Calculated properties

Calculations on the hop of a single Sb impurity into an adjacent Cu vacancy in Cu (space group No. 225) (hop length 2.53 Å, hop vector (0, 0.5, 0.5) in units of the lattice vectors a, b, c) with LAK + a wind-force scattering model (remark: the same calculation in r2SCAN missed its lab check) yield an electromigration wind-force coefficient K, Z*_wind × ρ, with j parallel to the jump vector (negative = force in the direction of electron flow) of -386 μΩ·cm.
With r2SCAN-D4//ωB97X-D3(BJ), we obtain for dissociative electron attachment to gas-phase RuBr4 yielding RuBr3⁻ + Br (remark: not checked against measurements) a thermochemical threshold E_th(0 K) of -1.21 eV.
Calculations on isolated Cu atom on suspended pristine single-layer h-BN with RPBE on r2SCAN+rVV10 geometries (remark: the same calculation in r2SCAN+rVV10 missed its lab check) yield a maximum binding energy over all sites, relative to the free atom (positive = bound) of -0.12 eV and an E_TS (through-sheet penetration, free atom = 0) of 6.42 eV.
With LC-ωPBE-D3(BJ)/SMD//B3LYP-D4, we obtain for the aqueous cleavage of the Si-O bond of Si(OSi(OH)3)(OH)2-OSi(OH)3 (a cluster model of SiO2) by acid hydrolysis with H3O⁺ (associative attack at 1 molar etchant, with 3 more water molecules included explicitly) (remark: this method missed its lab check; probably too high, as the hydronium must stay beside the bond) a Gibbs energy of activation at 25 °C taken as the largest increase from the reactants or any preceding minimum of 85.0 kJ/mol and a log10(k_Eyring/s⁻¹) per bond at 25 °C with 1 mol/L etchant of -2.1.
Calculations on an unsupported 0.68-nm-thick nanosheet with (110) faces, made of MoSi2 (space group No. 139) (3 atomic layers thick, top surface covered by an ordered hydrogen overlayer at 5.6 atoms nm⁻²) with PBEsol on rescaled r2SCAN geometries (remark: this method missed its lab check on elements' work functions) yield a work function Φ averaged over both faces of 4.75 eV.
Calculations on an inhibitor layer of butanal (bound by butanal → C4H8O*) on amorphous Al2O3 with 7.2 OH per nm² (1.11 nm² cell) with HSE06-D3(BJ)//r2SCAN+rVV10 (remark: r2SCAN+rVV10 missed its lab check on layers' densities and losses; one patch of a glass that a learned potential made; the slab has a lower form; this layer may not form) yield an incremental reaction energy per molecule from 0 to 0.9 molecules per nm² of -0.81 eV, an incremental reaction energy per molecule from 0.9 to 1.8 molecules per nm² of -0.85 eV, an incremental reaction energy per molecule from 1.8 to 2.7 molecules per nm² of -0.38 eV, an incremental reaction energy per molecule from 2.7 to 3.6 molecules per nm² of -0.88 eV, an incremental reaction energy per molecule from 3.6 to 4.5 molecules per nm² of -1.16 eV and an incremental reaction energy per molecule from 4.5 to 5.4 molecules per nm² of 0.80 eV.
With DFT-PBEsol, we obtain for Cu at the symmetric tilt GB in hcp Ru with boundary plane (10-12) and tilt axis [1-210] (GB solute coverage = 1.46 atoms nm⁻²) (remark: the same calculation in r2SCAN missed its lab check) a segregation energy at the most stable site, relative to the most stable site in bulk Ru (negative = bound) of -0.60 eV.
Calculations on a CH3C overlayer on the Si-terminated (011) face of IrSi (b < a < c axis setting) (in-plane cell area 1.57 nm²) with optB88-vdW//rev-vdW-DF2 (remark: not checked against measurements) yield a ΔE_f per adsorbate at 0.6 nm^-2 vs. CH4(g) and H2(g), mean of 2.12 eV and a ΔE_f per adsorbate at 2.5 nm^-2 vs. CH4(g) and H2(g), mean of 2.18 eV.
With r2SCAN+rVV10, we obtain for an adatom of H on free-standing monolayer MoS2 (2H) under 4% biaxial tension (remark: depends on the cell's size; not checked against measurements) a neutral defect formation energy referenced to H2 gas of 1.16 eV.
Calculations on an O atom (bonded to 3 In; 3.39 Å from the defect) at interstitial H (charge -1; as a hydroxyl; nearest metals Zn at 2.1 Å, In at 2.5 Å, In at 2.5 Å, In at 2.6 Å and In at 3.2 Å) in amorphous In-Zn-O with In:Zn = 5:1 with DFT-r2SCAN (remark: not checked against measurements; a learned potential made the glass; it may ionize in a larger cell; metals trap two of the electrons, and in HSE06 such forms are almost never as stable as charge +1; without the cell's charged background, about 0.2 eV higher per unit of positive charge; with the core hole its sign may differ) yield an initial-state contribution to the O 1s binding energy shift from the average over O atoms in the defect-free film of 0.42 eV and a defect-induced initial-state shift in the O 1s binding energy of the same atom of 0.07 eV.
With DFT-PBEsol, we obtain for wurtzite AlN alloyed with Er at 33.3% of the cation sites (zero stress, one Al32Er16N48 special quasirandom structure (SQS)) a longitudinal acoustic velocity along c (open circuit) of 6.54 km s⁻¹.
With r2SCAN ΔSCF on r2SCAN+rVV10 geometries, we obtain for an O atom (in C11H21O2; bonded to H and C; donating an H bond to O) of reacted 2,2,6,6-tetramethyl-3,5-heptanedione (enol) (turned into C11H21O2 (with H from the slab, on Si)) on Si(100)-(2×1), with one H on each dimer atom (coverage 0.42 per nm²) (remark: not checked against measurements; other products may be lower) a core-level O 1s binding-energy shift (relative to O bonded to H and C in gaseous Hthd) of -1.05 eV, an initial-state part of the O 1s shift (relative to O bonded to H and C in gaseous Hthd) of -0.09 eV and a final-state (screening) part of the O 1s shift (relative to O bonded to H and C in gaseous Hthd) of -0.96 eV.
Calculations on SiMe3(NHSiMe3) adsorbed on amorphous Si2N2O with 1.7 NH2, 3.4 OH and 3.4 NH per nm² (non-dissociative adsorption, θ = 0.85 nm⁻²) with HSE06-D3//r2SCAN+rVV10 (remark: not checked against measurements; one small patch, and a learned potential made the glass; the surface is metastable, as it has a lower form) yield an adsorption energy E_ads (negative = exothermic) of -1.01 eV.
Calculations on gaseous GeMe3(SMe) (name: (methanethiolato)trimethylgermane) with ωB97X-D3(BJ) yield a zero point energy (ZPE) of 4.081 eV.
Calculations on Ni on Si's site in NiSi (space group Pnma) with LAK + defect scattering theory (remark: not checked against measurements) yield an orientationally averaged specific residual resistivity (dilute limit) of 11.0 μΩ cm per at.%.
Calculations on Ti_Ga–V_Ga in monoclinic Ga2O3 (charge 0, spin 1, on the Ga site with 4 O at a mean 1.84 Å and the Ga site with 4 O at a mean 1.84 Å, about C2h symmetry, nucleus: Ga with 4 O at 1.83 to 1.88 Å, 3.25 Å from the atom with the most spin, mean of 4 alike) with r2SCAN on HSE06 geometries yield a ⁶⁹Ga nuclear quadrupole coupling eQV_zz/h of 14.6 MHz and a net unpaired spin inside the atomic Voronoi polyhedron of -0.001 electrons.
With HSE06 on r2SCAN geometries, we obtain for an O atom (bonded to 2 Ga and 1 Zn; 2.77 Å from the defect) at an O vacancy (charge 0; the missing O was bonded to 1 In, 2 Ga and 1 Zn; nearest metals Ga at 1.6 Å, In at 1.6 Å, Zn at 1.9 Å, Ga at 3.2 Å and Ga at 3.2 Å) in amorphous InGaZnO_x (In/Ga/Zn molar ratio 1/2/1) (remark: such values missed their lab check; a learned potential made the glass; includes a lasting rearrangement of the glass) a ¹⁷O quadrupolar coupling constant C_Q of 5.23 MHz.
Calculations on aqueous-phase Si–O bond scission in the SiO2 cluster model Si(OSiH3)2F-OSiH3 by HO2⁻ without O–O cleavage in the anion (associative attack at 1 molar etchant, with 3 more water molecules included explicitly) with PBE0-D3(BJ)/SMD//B3LYP-D4 (remark: this method missed its lab check) yield a free energy of the pre-reaction complex with respect to the isolated reactants at 25 °C of 27.9 kJ/mol, a Gibbs free energy of the first transition state (Si-O bond formation) relative to the separated reactants at 25 °C of 36.5 kJ/mol, a Gibbs free energy of the intermediate (adduct) relative to the separated reactants at 25 °C of -8.5 kJ/mol, a G_rel of transition state 2 (H transfer and Si–O bond rupture, 25 °C, zero at the isolated reactants) of 50.0 kJ/mol and a product-complex free energy at 25 °C, referenced to the free reactants of -3.1 kJ/mol.
With r2SCAN+rVV10, we obtain for a wurtzite AlN (0001) slab model (space group P63mc, 2 cation layers, no substrate) (2×2 cell, with 3 × (OH⁻ added on the positive face and H⁺ added on the negative face) per 33 Å² cell, faces named by its polarization as cut) (remark: not checked against measurements; the film left that phase as it relaxed, and what it became depends on the search; the phase may yet survive in DFT) a surface excess stress per side of the slab, parallel to the 6.20 Å cell axis (negative if compressive) of 2.36 N/m, an excess in-plane normal force per unit width per face perpendicular to the 6.20 Å cell edge (positive in tension) of 2.41 N/m and an absolute excess shear stress per surface along the 6.20 Å lattice vector of 0.12 N/m.
Calculations on the aqueous cleavage of the Si-Si bond of SiH2(SiH3)-SiH3 (a cluster model of silicon) by OH⁻ (3 further explicit waters, etchant at 1 mol/L, associative path) with r2SCAN-D4/SMD//B3LYP-D4 (remark: this method missed its lab check; the change with temperature is unreliable) yield a log10(k_Eyring/s⁻¹) per bond at 80 °C with 1 mol/L etchant of 3.1.
Calculations on the H_i defect in HfZrO4 (space group No. 7) (ordered alloy, ground-state structure in each charge state) with DD-r2SCAN (remark: not checked against measurements) yield a defect relaxation volume in charge state -1 at E_F = E_VBM of 3.1 Å3, a relaxation volume for q = -1, E_F at the CBM of 0.9 Å3, a rate of change of the formation energy with equibiaxial tensile strain in (001), charge -1, Fermi level at the top of the valence band of -20 meV/% and a dE^f/dε under [100] uniaxial tension, charge state -1, E_F = E_V of 47 meV/%.
Calculations on a 180° domain wall lying on (10-10) in R3c LiTaO3 (the X wall) with LDA on r2SCAN+rVV10 geometries (remark: not checked against measurements; the cell's two walls differ) yield a domain wall energy density of 75.4 mJ/m² and an areal energy barrier for rigid domain-wall motion by one step of 15.1 mJ/m².
With HSE06 on r2SCAN geometries, we obtain for an In atom (bonded to 4 O; 3.59 Å from the defect) at interstitial H (charge -1; as H on metal; nearest metals In at 1.8 Å, In at 2.3 Å, Ga at 3.2 Å, Zn at 3.5 Å and Ga at 3.5 Å) in low-density amorphous InGaZnO4 (5.53 g/cm³) (remark: such values missed their lab check, which had only other elements; a learned potential made the glass; usually not the lowest form at this charge) a ¹¹⁵In quadrupolar coupling constant C_Q of 184 MHz.
With ωB97X-D3(BJ), we obtain for gaseous GaMe(OEt) (name: ethoxo(methyl)gallium) a Ga(center)–C(ligand) distance of 1.992 Å, a d(Ga–O) of 1.801 Å and a ∠C–Ga–O of 113 degrees.